DFT results

r2SCAN+rVV10 run on C7H16N2O4 in P21, #4 finished: energy above the ground-state hull = 100 meV per atom, cohesive energy (E_coh) = 4.34 eV/atom, density ρ = 1.42 g/cm^3
r2SCAN+U+rVV10 run on Tl3InV2Cl9 in C2/m, #12 finished: n(Tl 6s) per atom summed over filled states = 2.0, Tl 6s-band center vs. VBM (occupied states) = -4.60 eV, n(Tl 6p) per atom summed over filled states = 0.7, n(In 5s) per atom summed over filled states = 1.9, In 5s-band center vs. VBM (occupied states) = -2.37 eV, n(In 5p) per atom summed over filled states = 0.8
r2SCAN+U run on MnWO4 in C2/c finished: elastic constant C44 = 54.8 GPa, elastic constant C55 = 66.7 GPa, elastic constant C66 = -3.2 GPa, elastic constant C15 = 10.8 GPa, elastic constant C25 = -4.6 GPa, elastic constant C35 = -4.2 GPa
r2SCAN+U run on CaMnF5 in C2/c finished: elastic constant C46 = -6.8 GPa